First-principles data

| compound | space group | case | method | remark | result |
|---|---|---|---|---|---|
| HfZr3Pd4Ge4 | Pm, #6 | - | r²SCAN | - | average volume per atom 17.0 Å³/atom |
| neodymium oxybromide (NdOBr) | P4/nmm, #129 | - | HSE06+SOC | - | max. atomic spin moment ms 2.776 μ_B; maximum on-site orbital magnetic moment (absolute value) 2.846 μ_B |
| Fe3RhPd2 (100) surface | Cmmm, #65 | 5.7 Å thick layer | PBEsol+DMFT | - | maximum PM-phase persistent d-shell moment 2.893 μ_B; max. d-shell μ_inst 3.018 μ_B |
| KGeF3 | - | (100)-oriented film, ca. 14 Å thick, in the ordered crystal's own setting | PBEsol | - | a-axis lattice constant 5.588 angstrom; cell length b 7.235 angstrom; mean NN distance 2.016 angstrom; geometric thickness (center to center of the outermost atoms) 11.71 angstrom |
| ZrMo3S5Te3 | P3m1 | - | rVV10 | - | D(E) averaged from about 0.4 eV below to about 0.4 eV above EF 0.275 states/eV per atom; spin polarization around the Fermi energy 16.42 %; max. atomic spin moment ms 0.276 μ_B |
| Ag2TeI4 | I4/m | (100) surface, 16.0 Å film | r²SCAN | - | mean NN distance 2.820 angstrom; separation of the film's two opposite outermost atomic planes 15.67 angstrom; shortest nearest-neighbor distance 2.734 angstrom |
| dihafnium sulfide (Hf2S) | P-3m1, #164 | point defect Mo_Hf, 1 in every 18 substituted | PET-OMat-S (machine-learned potential) | - | substitution energy 1.85 eV |
| Sc3Ag3InSe8 | R-3m, #166 | neutral point defect Sc_i, 30-atom supercell, elemental reference states | LDA | doubtful: it includes the strain energy of another functional's geometry | defect formation enthalpy ΔHf -4.50 eV |
| titanium aluminum carbide 312 MAX phase | - | point defect Li_Al, 1 in every 8 substituted | PBEsol | - | D(E) averaged from about 0.4 eV below to about 0.4 eV above EF 0.390 states/eV per atom |
| MgZn2O3 | Amm2, #38 | point defect Sn_Zn (site 3 of 4), 1 in every 8 substituted | rVV10 | - | substitution energy 1.86 eV |
| MnAg4Pt4 | Cm, #8 | - | PBEsol | - | D(E) averaged from about 0.4 eV below to about 0.4 eV above EF 0.551 states/eV per atom; spin polarization around the Fermi energy 8.36 %; max. atomic spin moment ms 3.813 μ_B; formation energy referenced to the I4/mmm phases of MnPt8 and MnAg8 2.709 meV/atom |
| Rh2Co5Ni | R3m | - | SevenNet-0 (machine-learned potential) | - | formation energy per atom 0.04 eV atom⁻¹ |